{"compound": "Ca2InS3", "space_group": "I4/mmm", "method": "r²SCAN+rVV10", "lowest principal plasma energy [eV]": 0.48, "solar absorptance αs (flat surface) [%]": 63, "−ε1/ε2 at 633 nm": 0.00, "633 nm reflectivity [%]": 9, "visible light transmittance of a film 10 nm thick [%]": 92, "polarization-dependent reflectance difference (633 nm) [points]": 18}